First-principles data

1. SiO2(101) (α-cristobalite, 4.9 single silanols/nm²), band of the Hf-O stretch of OH bonded to Hf (mixed with the bend of OH bonded to Hf; one mode per cell) at the reacting site after the step Hf-O-H* + SiMe3(NMe2) → Hf-O-SiMe3* + HNMe2 (earlier: HfCl4 binds at O-H and loses Cl as HCl, then H2O replaces the grafted group's Cl with OH, releasing HCl (three times)), A_cell = 1.6 nm²: r²SCAN+rVV10 (remark: the product may have lower forms) mean length of the stretching bonds 1.984 Å, Cartesian force constant between the bond's two atoms (along the bond) 18.0 eV/Å², share of the named motion in the band 68 %